| compound | symmetry | system | method | remark | ΔE_f [eV] |
|---|---|---|---|---|---|
| Zr4CO | Pnc2 | neutral Zr vacancy (next to 1 C and 2 O), 24-atom cell, from the pure elements | AM05 | doubtful: it includes the strain energy of another functional's geometry | 3.52 |
| La3FeAl3Si2 | P31m | neutral Al vacancy defect, 27-atom cell, μ_i = μ_i(pure element) | DFT-r2SCAN | doubtful: the cells may be in different spin or electronic states, so their differences needn't come from the stated change | 0.67 |
| LaScNi10 | Pmmm | neutral Ni vacancy defect (site 2 of 5), 24-atom cell, μ_i = μ_i(pure element) | MACE-MPA-0 (machine-learned potential) | - | 1.49 |
| SnSi3C2Ge2 | Fmm2 | neutral C vacancy, 32-atom cell, from the pure elements | DFT-PBEsol | - | 0.11 |
| Ba2LaFe3O9 | P-3m1 | neutral O vacancy (site 1 of 2), 45-atom cell, from the pure elements | DFT-PBEsol | - | 2.44 |
| Ti3InS6 | P-3m1 | neutral S vacancy defect (site 2 of 3), 30-atom cell, μ_i = μ_i(pure element) | PET-OMat-S (machine-learned potential) | doubtful: it includes the strain energy of another functional's geometry | 1.62 |
| LaRhGa | P6_3/mmc | neutral La vacancy defect, 24-atom cell, μ_i = μ_i(pure element) | r²SCAN-L | doubtful: it includes the strain energy of another functional's geometry | 3.59 |
| Ti5Ta3C4 | R3m | neutral C vacancy (next to 2 Ta and 4 Ti), 24-atom cell, from the pure elements | DFT-HSE06 | doubtful: it includes the strain energy of another functional's geometry | 2.99 |
| Zr5Sb3P | P63/mcm | neutral Sb vacancy, 36-atom cell, from the pure elements | DFT-HSE06 | doubtful: it includes the strain energy of another functional's geometry | 3.27 |
| W3Mo | Fm-3m | neutral W vacancy (next to 4 Mo and 4 W), 32-atom cell, Mo-rich | DFT-PBEsol | doubtful | 3.19 |
| Ca2Pd9Sb4 | P-3m1 | neutral Pd vacancy (next to 3 Ca, 5 Pd and 3 Sb), 45-atom cell, from the pure elements | MACE-MPA-0 (machine-learned potential) | - | 0.18 |
| Sc5Pd2Au | I4/mcm | neutral Sc-on-Au antisite defect, 32-atom cell, μ_i = μ_i(pure element) | DFT-PBEsol | - | 2.29 |
| VMoPt14 | P4/mmm | neutral Pt vacancy (site 4 of 5), 32-atom cell, from the pure elements | DFT-r2SCAN | - | 1.21 |
| K3H2GeNO3 | P-1 | neutral H vacancy defect (site 2 of 2), 40-atom cell, μ_i = μ_i(pure element) | DFT-PBEsol | - | 2.67 |
| Ag4GeSb3Te8 | R-3m | neutral Ge-on-Te antisite (next to 3 Ag and 3 Sb), 32-atom cell, from the pure elements | DFT (LDA) | - | 0.93 |
| Ba3Mn2WO9 | P-3m1 | neutral Li interstitial, 30-atom cell, μ_i = μ_i(pure element) | WC | doubtful: it includes the strain energy of another functional's geometry | 0.59 |
| Ti3Pd4Al | Pmma | neutral Ti vacancy (site 3 of 3), 32-atom cell, from the pure elements | SevenNet-l3i5 (machine-learned potential) | - | 1.30 |
| Ga3Al3PAs5 | Pm | neutral Ga vacancy defect (next to 3 As and 1 P), 24-atom cell, μ_i = μ_i(pure element) | DFT (LDA) | doubtful: it includes the strain energy of another functional's geometry | 3.71 |
| Na4LiI5 | R-3m | neutral I vacancy defect (site 2 of 3), 30-atom cell, μ_i = μ_i(pure element) | DFT-PBEsol | - | 3.62 |
| W3Si5C8 | Pm | neutral W vacancy (site 1 of 3), 64-atom cell, from the pure elements | PET-OMAD-S (machine-learned potential) | - | 2.15 |
| WMoRh2 | Pmm2 | neutral Rh vacancy defect (site 2 of 2), 32-atom cell, μ_i = μ_i(pure element) | TM | doubtful: it includes the strain energy of another functional's geometry | 3.78 |
| Cu2MnGeS4 | Pmn2_1 | neutral Ge vacancy defect, 32-atom cell, μ_i = μ_i(pure element) | r²SCAN+rVV10 | - | 3.00 |
| MoNi2Si3 | Pmc2_1 | neutral Ni vacancy defect (next to 3 Mo, 2 Ni and 5 Si), 24-atom cell, μ_i = μ_i(pure element) | DFT-r2SCAN | - | 2.08 |
| Ga6NP3As2 | Pm | neutral As vacancy defect (site 1 of 2), 24-atom cell, μ_i = μ_i(pure element) | DFT-r2SCAN | - | 3.04 |